* AsKMn2Te (I4mm, tetragonal): r2SCAN+rVV10 V/N 25.9 Å³/atom
* AgCo2InTe6 (P21, monoclinic), NM calculation: r2SCAN+rVV10 V/N 26.6 Å³/atom
* BiCuSb2 (P-3, trigonal): r2SCAN+rVV10 V/N 27.2 Å³/atom
* Sn2SiO4 (P2): r2SCAN+rVV10 V/N 15.1 Å³/atom